Calculations on Bi2PbO4Br2 (space group Cmce, orthorhombic) with r²SCAN+rVV10 yield a mass per unit volume of 7.58 g/cm3, an energy relative to competing phases of 254 meV/atom, an atomization energy per atom of 3.46 eV atom⁻¹ and a DOS at the Fermi level of 0.12 per eV per atom.

With r²SCAN, we obtain for KIOF4 (space group Pm, monoclinic) a mass per unit volume of 3.15 g/cm3 and an atomization energy per atom of 3.08 eV atom⁻¹.

Calculations on VNaN2 (space group P4_12_12, tetragonal) with PBE yield a mass per unit volume of 3.00 g/cm3 and an atomization energy per atom of 4.99 eV atom⁻¹.

With r²SCAN, we obtain for Bi2CaBa3 (space group P4/mmm, tetragonal) a mass per unit volume of 5.69 g/cm3, an atomization energy per atom of 3.14 eV atom⁻¹ and a DOS at the Fermi level of 0.24 per eV per atom.